Computed values

When Ge4SSeTe2 (#6) is calculated with PBE (remark: doubtful: it includes the strain energy of another functional's geometry), the formation energy is -0.12 eV atom⁻¹.